DFT results

Compound & Space group & Case & Theory & Result \\
\hline
Pt3Fe2Ni5 & P4/mmm & - & GGA-PBEsol & density of states N(E) averaged over approximately EF ± 0.2 eV 1.162 states/eV per atom; degree of spin polarisation around EF -29.53 %; maximum atom-resolved spin moment 2.847 μ_B \\
Ti2AgCu3 & P3m1 & - & r²SCAN & density of states N(E) averaged over approximately EF ± 0.2 eV 0.827 states/eV per atom \\
Pd3Nb2Se8 & Pbam & -2% biaxial strain in the (001) plane & PET-MAD-S 1.6 (machine-learned potential) & elastic strain energy 2.180 meV per atom; average in-plane normal stress (+ tensile, − compressive) -0.710 GPa \\
Bi4S3Se3 & - & sheet & GGA-PBE & E_form -0.3 eV per atom \\
ScAl3O6 & R3 & - & GGA-PBEsol & V/N 9 Å³ per atom \\
ZrSi5N8 & I-4 & using the GeSi5N8 cell parameters & LDA & lowest ω_opt(Γ) (< 0 if imaginary) -95.87 cm^-1 \\
BiInSe3 & - & sheet, +3.6% uniaxial strain in its plane, at right angles to a shortest lattice vector, other dimensions held & LDA & ionization energy 6.1 eV \\
AlBNAs & Pmm2 & - & GGA-PBEsol & density of states N(E) averaged over approximately EF ± 0.2 eV 0.204 states/eV per atom; mean Fermi speed 8.211 10⁵ m/s \\